DFT results

MgPdGa in No. 107 was studied in MACE-MPA-0 (machine-learned potential), where its bulk modulus B_0 equals 75 GPa.
Within PBEsol, La3LuO6 in No. 156 (+3.6% axial strain along [0001] at fixed cross-section) is found to have a static dielectric constant κ of 28.9.
zinc monoselenide in No. 160 (biaxially strained by +2% in the (0001) plane) was studied in Stillinger-Weber (force field), where its strain energy E_s equals 6.606 meV atom⁻¹ and its half-trace of the in-plane stress tensor (compression negative) equals 2.385 GPa.
fluorite-type SrCl2 in Fm-3m (-3% biaxial strain in the (001) plane) was studied in PET-MAD-S 1.6+D3(BJ) (machine-learned potential), where its strain energy E_s equals 14.62 meV atom⁻¹ and its half-trace of the in-plane stress tensor (compression negative) equals -2.905 GPa.
NaLiRaSnSe4 in No. 82 was studied in HSE06 (remark: doubtful: it includes the strain energy of another functional's geometry), where its formation energy referenced to the I-42m phases of Li2RaSnSe4 and Na2RaSnSe4 equals -8.701 meV atom⁻¹.
Within HSE12s, Au3AsTe4 in No. 121 (lattice parameters set to Cu3AsTe4 values) is found to have a D(E) averaged from about 0.2 eV below to about 0.2 eV above E_F of 0.135 states/eV per atom.
Within TM, B4PAsSb2 in I-42m is found to have a directionally averaged hole effective mass (harmonic mean) of 0.238 m₀.
B20 PtAl (ε_[111] = +2.4%, uniaxial) was studied in r²SCAN, where its lowest zone-center optical phonon frequency (negative if imaginary) equals 94.61 cm^-1.
In2Al2P3Bi in Amm2 was studied in LDA, where its enthalpy of formation equals -0.23 eV per atom.
Sr2YAgTe4 in No. 10 was studied in SevenNet-l3i5 (machine-learned potential), where its volume equals 33.3 Å³ per atom.
Nb2SiSb3 in No. 115 was studied in MS2, where its calculated energy band gap equals 0.00 eV.
CaSn4 in No. 139 was studied in PET-MAD-S 1.6 (machine-learned potential), where its enthalpy of formation equals -0.07 eV per atom.
Within PBEsol, MgHg5Se4Te2 in No. 156 is found to have an enthalpy of formation of -0.32 eV per atom.
Si3GeO8 in No. 47 was studied in r²SCAN, where its volume equals 8.2 Å³ per atom.
MgGaN in P4/nmm was studied in PBEsol, where its volume equals 12.5 Å³ per atom.
Within SCAN, Pd2B in Pnnm is found to have a D(E) averaged from about 0.2 eV below to about 0.2 eV above E_F of 0.257 states/eV per atom.